First-principles data

Q: What does optB88-vdW//rev-vdW-DF2 give for dissociation of adsorbed CH3OH into adsorbed CH3 and OH on Ru(10-15) with 1.8 ethylcyclopentadienyl (EtCp) per nm² already adsorbed (A = 1.69 nm²) (remark: the same calculation in rev-vdW-DF2 missed its lab check on clean surfaces' barriers; the clean surface was searched harder than the layer; only an estimate, as no saddle converged; the clean surface's cell may differ in width)?
A: The energy of the transition state less that on the clean surface, both relative to the gas is -0.54 eV.